DFT results

DFT-PBEsol predicts that TiSi₂O₆ [#5] (under biaxial strain of -1% in the (100) plane) has a static dielectric constant ε_0 of 6. DFT-PBEsol predicts that zinc-blende BeSe [F-43m] (-3.6% uniaxial strain along [111]) has a static dielectric constant ε_0 of 8. DFT-PBEsol gives calcium lanthanum sulphide [#122] (under biaxial strain of +1% in the (001) plane) a static dielectric constant ε_0 of 21. DFT-PBE gives Sc₃Ga₂AlN₆ [#8] a static dielectric constant ε_0 of 14. PBE+D3(BJ) predicts that β-hafnium chloronitride (under biaxial strain of +0.5% in the (0001) plane) has a static dielectric constant ε_0 of 11. DFT-PBE gives 2H-aluminium nitride (under biaxial strain of -0.75% in the (0001) plane) a static dielectric constant ε_0 of 9. Experiment gives unstrained AlN (2H, P63mc) a static permittivity of 8.5. DFT-PBEsol predicts that α-LiGaO2 [R-3m] (+2.4% uniaxial strain along [11-20]) has a static dielectric constant ε_0 of 18. As measured, unstrained LiGaO2 (Pna21) has a static permittivity of 8.5 (for longitudinal-wave transducer element). DFT-PBEsol gives InAl₃N₄ [#156] (under biaxial strain of -1% in the (0001) plane) a static dielectric constant ε_0 of 10.